Calculated properties

* NH2/NH-terminated β-Si3N4(0001) (6.0 and 6.0 nm⁻², respectively), reaction N-SiH2Me* + NH3 → N-SiHMe(NH2)* + H2 (co-reactant's ligand exchange; following N-H* + SiH3Me → N-SiH2Me* + H2; the grafted Si is bonded to one NH of the surface), A_cell = 1.50 nm²: r²SCAN+rVV10 TS bond length of the new Si-N bond 1.82 Å, TS bond length of the new H-N bond 1.04 Å, H···H distance at the TS (bond formation) 1.85 Å, interatomic N-H distance at the TS for the shorter of two bonds that break 1.03 Å, transition-state N-H bond length, longer of the two bonds broken 2.04 Å, saddle-point distance R(Si···H) of the bond broken in the reaction 1.62 Å